| formula | space group | method | remark | enthalpy of mixing ΔH_mix from the Pmm2 end members InBAl2Sb4 and InBAl2P4 [meV atom⁻¹] |
|---|---|---|---|---|
| InBAl2Sb2P2 | Pmm2, no. 25 | DFT (LDA) | doubtful: it includes the strain energy of another functional's geometry | 102.7 |